{"formula": "OH-functionalized 4H-SiC(0001) with one group on each top-layer Si atom", "case": "reaction Ru(PhEt)(Et-chd) → Ru(PhEt)* + Et-chd (with further changes of bonds; Ru(PhEt)(Et-chd) = (1-ethyl-1,4-cyclohexadiene)(ethylbenzene)ruthenium), 0.98 nm² slab cell, gas phase at 10 Pa", "xc": "transition-state theory on HSE06-D3(BJ)//r2SCAN+rVV10", "remark": "r2SCAN+rVV10 missed its lab check on sticking probabilities; a lower path may exist; crowded by its periodic images; from a constrained structure, not a true saddle; on the hexagonally stacked one of this polytype's two terraces; other bonds change too; with estimated vibrations", "lg(r_net / s⁻¹) per site, competing pathways excluded, T = 150 °C": -23.3, "lg(r_net / s⁻¹) per site, competing pathways excluded, T = 250 °C": -19.1, "lg(r_net / s⁻¹) per site, competing pathways excluded, T = 350 °C": -16.2, "lg(r_net / s⁻¹) per site, competing pathways excluded, T = 450 °C": -14.1}
{"formula": "bare Cu(111)", "case": "RuO4 adsorbed on a full inhibitor layer of 1-octanethiol (bound by OctSH → C8H17S* + ½ H2; 6.1 per nm²), less one molecule per cell,, 1.48 nm² cell", "xc": "transition-state theory on rev-vdW-DF2//r2SCAN+rVV10", "remark": "not checked against measurements; with estimated vibrations", "Arrhenius desorption activation energy of the intact molecule at 250 °C [eV]": 2.40, "log10 of the molecular desorption rate constant in s⁻¹ at 150 °C": -11.6, "log10 of the molecular desorption rate constant in s⁻¹ at 250 °C": -6.1, "log10 of the molecular desorption rate constant in s⁻¹ at 350 °C": -2.4}
{"formula": "(101)-oriented α-cristobalite SiO₂ capped with 4.9 OCH₃ per nm² of surface", "case": "reaction Mo(CO)6 → Mo(CO)5* + CO, 1.63 nm² slab cell, gas phase at 10 Pa", "xc": "transition-state theory on HSE06-D3(BJ)//r2SCAN+rVV10", "remark": "r2SCAN+rVV10 missed its lab check on sticking probabilities; a lower, reacted state exists", "lg(r_net / s⁻¹) per site, competing pathways excluded, T = 150 °C": -11.8, "lg(r_net / s⁻¹) per site, competing pathways excluded, T = 250 °C": -9.6, "lg(r_net / s⁻¹) per site, competing pathways excluded, T = 350 °C": -8.1, "lg(r_net / s⁻¹) per site, competing pathways excluded, T = 450 °C": -6.9}
{"formula": "bare TiN(100) surface", "case": "reaction [C2H5S]* + Mo(CO)6 → [C2H5S]Mo(CO)5* + CO at a full inhibitor layer of ethanethiol (bound by EtSH → C2H5S* + ½ H2; 5.0 per nm²), in-plane cell area 1.78 nm²", "xc": "rev-vdW-DF2//r2SCAN+rVV10", "remark": "not checked against measurements; an unconfirmed saddle; other bonds change too", "energy of the transition state with respect to the separated reactants [eV]": 1.38}
{"formula": "pristine W(110)", "case": "Mo(CO)6 adsorbed on a full inhibitor layer of benzenethiol (bound by PhSH → C6H5S* + ½ H2; 2.0 per nm²), less one molecule per cell,, in-plane cell area 1.48 nm²", "xc": "transition-state theory on r2SCAN+rVV10", "remark": "not checked against measurements; the adsorbed molecule has taken so much charge that it has all but reacted; with estimated vibrations", "Arrhenius desorption activation energy of the intact molecule at 250 °C [eV]": 5.53, "lg(A/s⁻¹) for desorption of the undissociated molecule, T = 250 °C": 19.5, "log10 of the molecular desorption rate constant in s⁻¹ at 150 °C": -46.4, "log10 of the molecular desorption rate constant in s⁻¹ at 250 °C": -33.7, "log10 of the molecular desorption rate constant in s⁻¹ at 350 °C": -25.2}
{"formula": "1 ML H(fcc)/Ru(0001)", "case": "reaction HfCp(NMe2)3 → Hf(C5H5)(NMe2)2* + NMe2* (HfCp(NMe2)3 = (cyclopentadienyl)tris(dimethylamido)hafnium), 1.01 nm² slab cell, gas phase at 10 Pa", "xc": "transition-state theory on optB88-vdW//r2SCAN+rVV10", "remark": "r2SCAN+rVV10 missed its lab check on sticking probabilities; a lower, reacted state exists; an approximate top, which may be no true saddle; another reaction may be faster; crowded by its periodic images; the product can fall back, so it assumes a further step that takes 1 s; with estimated vibrations", "lg(r_net / s⁻¹) per site, competing pathways excluded, T = 250 °C": -16.4, "lg(r_net / s⁻¹) per site, competing pathways excluded, T = 350 °C": -16.6, "lg(r_net / s⁻¹) per site, competing pathways excluded, T = 450 °C": -16.7}
{"formula": "wurtzite-phase ZnO(0001) hydroxylated to a coverage of 5.6 bridge-bonded OH per nm²", "case": "reaction SiMe3(NMe2) → SiMe3* + NMe2* (SiMe3(NMe2) = (dimethylamino)trimethylsilane), 1.08 nm² slab cell, gas phase at 10 Pa", "xc": "transition-state theory on HSE06-D3(BJ)//r2SCAN+rVV10", "remark": "r2SCAN+rVV10 missed its lab check on sticking probabilities; a lower path may exist; an unconfirmed saddle; other bonds change too; the polar slab has an unscreened field; the saddle may be that of another motion; with estimated vibrations", "log10(k_rev/s⁻¹) at 250 °C": -4.1}
{"formula": "amorphous RuO₂ film on Ru(0001) bearing 3.8 OH/nm² (model of the native oxide on Ru)", "case": "tricarbonyl(1,3-cyclohexadiene)ruthenium adsorbed, in-plane cell area 1.57 nm²", "xc": "r2SCAN+rVV10", "remark": "a lower, reacted state exists; one patch of a glass that a learned potential made", "nearest-neighbour distance from the molecule's O to surface H [Å]": 2.14, "total Bader charge of the adsorbed molecule [e]": 0.11}